When interstitial H near the interface of amorphous HfO2 on amorphous InGaZnO4 (1.9 Å into the amorphous InGaZnO4 from interface 1, bonded to 1 O at charge +1, bonded to 1 O at charge -1) is calculated with HISS (remark: one site in one model; one charge is only metastable; the glass itself may hold the carrier; the H stays a proton, with its electrons on the stack's own atoms; a charge may be bound only by the small cell; its depth differs with its charge; the same calculation in HSE06 missed its lab check), the Et − Ev (+1/0), a-InGaZnO₄ is 4.51 eV. When N-on-O substitutional defect near the amorphous Al₂O₃/amorphous InGaZnO₄ heterointerface (0.2 Å from interface 1 on the amorphous InGaZnO₄ side) is calculated with HISS (remark: one site in one model; includes a wider rearrangement of the stack; the same calculation in HSE06 missed its lab check), the Et − Ev (+4/+2), a-InGaZnO₄ is 2.22 eV. When an O vacancy near the interface of amorphous SiO2 on amorphous InGaZnO4 (5.6 Å into the amorphous SiO2 from interface 1) is calculated with HSE06 hybrid DFT (remark: one site in one model; one charge is only metastable; this method missed its lab check), the Et − Ev (+2/+1), a-InGaZnO₄ is 3.46 eV and the Et − Ev (+1/0), a-InGaZnO₄ is 3.64 eV.